Calculated properties

| Crystal | System | Theory | Remark | Site spin magnetisation (Voronoi-cell integration) [electrons] | Spin-up minus spin-down s occupation in the atom's PAW sphere [electrons] | p-orbital spin population in the atom's PAW sphere [electrons] | d-orbital spin population in the atom's PAW sphere [electrons] |
|---|---|---|---|---|---|---|---|
| silicon | substitutional nickel atom, charge -1, spin 1/2, about Cs symmetry, nucleus: Si with 1 Ni at 2.23 Å and 3 Si at 2.31 to 2.40 Å, 2.23 Å from the atom with the most spin | HSE06 hybrid DFT | not the lowest state that a search found; the ground state is unsure | -0.017 | -0.004 | -0.015 | 0.003 |